DFT results

Calculations on the (100) surface of rock-salt ScAs (space group Fm-3m) with r²SCAN+rVV10 yield a surface energy σ of 0.91 J/m^2.

With r²SCAN+rVV10, we obtain for Zn4SiTe6 (space group P21) a mean atomic volume of 29.1 Å³/atom.

With r²SCAN+rVV10, we obtain for Na2ThTe3 (space group C2/c) a theoretical density of 5.62 g/cm3, a signed distance to the hull of all other phases (positive above) of 12 meV/atom and a cohesion energy of 4.03 eV atom⁻¹.

With r²SCAN+rVV10, we obtain for LuThSb (space group I4/mmm) a ΔHf of -0.76 eV atom⁻¹.

With r²SCAN+rVV10, we obtain for a La2Rh3Ga(10-11) slab (space group R-3m) a surface energy σ of 1.51 J/m^2.

With r²SCAN+rVV10, we obtain for the (121) surface of La4Sn (space group I4/m) a surface energy σ of 0.87 J/m^2.

Calculations on Y2Ni2I (space group P-6m2) with r²SCAN+rVV10, with faces that a learned potential relaxed and DFT didn't yield a 5 nm particle formation energy from slabs optimized with a machine learning potential rather than DFT of -0.557 eV atom⁻¹.

Calculations on a B2 ZrRu(211) slab (space group Pm-3m) with DFT-PBE yield a surface energy σ of 2.22 J/m^2.

With DFT (r2SCAN), we obtain for CaUO4 (space group R-3m) (no spin) a mean atomic volume of 12.7 Å³/atom.

With PBEsol, we obtain for ZrO2: monoclinic ZrO2 with 2 H added, structure af5433 an energy relative to the starting structure of -1.51 eV.

With DFT (r2SCAN), we obtain for Ag2U2O7 (space group Imma) a ΔHf of -2.38 eV atom⁻¹.

With r²SCAN+rVV10, we obtain for a Mo5B2Sb(001) slab (space group I4/mcm) (another cut) a surface energy σ of 1.93 J/m^2.

With DFT-PBE, we obtain for the Br–Si–O–Si(NH)–NH2 dimer structure a strain and steric energy of 0.78 eV per dimer.

With DFT (r2SCAN), we obtain for β-SrBr2 a self-trapped hole (STH) binding energy of 0.70 eV, a position of the hole polaron level relative to the valence band edge of 2.34 eV and a hole hopping activation energy Ea of 0.12 eV.

Calculations on a cristobalite-like GeSe2(112) slab (space group I-42d) with r²SCAN+rVV10 yield a surface energy σ of 0.50 J/m^2.

With the study of a defect (r²SCAN, against HSE06's band edges), we obtain for H at an interstitial site in LaPoI (space group P2_1/c) a ΔHf of the defect at EF = E_VBM + Eg/2 in its most favorable growth limit of 1.31 eV.